Simulation summary

Hf substituting for Sc in MgLaSc2Pd4 (R-3m) (1 in 8) was studied in HISS, where its density of states within about 0.4 eV of the Fermi energy equals 0.531 states/eV per atom.
Within r²SCAN+rVV10, In3Sn (I4/mmm) (remark: doubtful) is found to have a density of states within about 0.4 eV of the Fermi energy of 0.379 states/eV per atom.
LaY2Fe9 (R-3m) was studied in HISS, where its density of states within about 0.4 eV of the Fermi energy equals 0.481 states/eV per atom, its spin polarization around the Fermi energy equals -54.06 % and its max. atomic spin moment ms equals 2.851 μ_B.
I substituting for Se (site 1 of 2) in Zr6C2NSe3 (C2/m) (1 in 9) was studied in HISS, where its density of states within about 0.4 eV of the Fermi energy equals 0.352 states/eV per atom.
Within r²SCAN+rVV10, Pd substituting for Nb in L12 NbRu3 (1 in 8) is found to have a density of states within about 0.4 eV of the Fermi energy of 1.042 states/eV per atom.
Within GGA-PBEsol, Ga substituting for In in Y4Ru3In (P4/mmm) (1 in 4) is found to have a density of states within about 0.4 eV of the Fermi energy of 0.561 states/eV per atom.
Within HSE, a neutral Ga vacancy (site 1 of 3) in Y2CoNi3Ga4 (P-4m2) (30-atom cell) is found to have a density of states within about 0.4 eV of the Fermi energy of 0.402 states/eV per atom.
Ga substituting for Ge in Y2CdGe2 (P4/mbm) (1 in 12) was studied in HSE, where its density of states within about 0.4 eV of the Fermi energy equals 0.265 states/eV per atom.